With HSE, we obtain for an O vacancy near the interface of amorphous ZrO2 on amorphous Al2O3 (5.2 Å into the amorphous Al2O3 from interface 2, at a site bonded to 3 Al) (remark: one site in one model; a lower structure may be missing; this method missed its lab check) a defect level (+2/0) above EV of a-ZrO₂ of 3.80 eV, a conduction band minimum of amorphous ZrO₂ minus the (+2/0) charge transition level of 1.27 eV, a defect level (+2/0) above EV of a-Al₂O₃ of 3.58 eV and a conduction band minimum of amorphous Al₂O₃ minus the (+2/0) charge transition level of 1.86 eV.